| Formula | Space group | System | Functional | Remark | Result | observed |
|---|---|---|---|---|---|---|
| SiO2 | P6322 | substitutional Mg on the Si site (Mg_{Si}), x_Mg = 8.33% | HSE12s | - | calculated largest energy gap near the Fermi level 5.668 eV; calculated ε(lowest unoccupied) − ε(highest occupied) 0.618 eV; net spin magnetic moment per cell 2 μ_B; max. atomic spin moment m_s 0.487 μ_B | undoped SiO2 (amorphous): band gap 8.9 eV (approximate) |
| Ni3AuC | Pm-3m | - | GAM | - | density of electronic states g(E) within roughly 0.4 eV on either side of the Fermi level 0.846 states/eV per atom; electron spin polarization in an energy window around E_F -13.72 %; max. atomic spin moment m_s 0.229 μ_B | - |
| InAl2As3(010) surface | Pmn21 | t_film = 12.4 Å | PBEsol+D3 | doubtful: it includes the strain energy of another functional's geometry | surface energy σ 0.7 J/m^2 | - |
| BaAuZnIn(11-20) surface | R3m | t_film = 11.4 Å | LDA | doubtful | density of electronic states g(E) within roughly 0.2 eV on either side of the Fermi level 0.497 states/eV per atom | - |